formula  space group  functional  result
LiCuPuSe3  #63  HSE06 hybrid DFT  calculated minimum direct band gap 0.82 eV
K2Mg3Cl8  #12  HSE06 hybrid DFT  calculated minimum direct band gap 6.56 eV; calculated band gap with SOC 6.47 eV
VOBr  #59  GW (G0W0 from r2SCAN)  calculated minimum direct band gap 2.06 eV; calculated band gap with SOC 2.01 eV; renormalisation factor Z at the valence-band maximum 0.69; QP weight at the CBM 0.67
Rb2SOF4  #63  HSE06 hybrid DFT  calculated minimum direct band gap 6.56 eV; calculated band gap with SOC 6.48 eV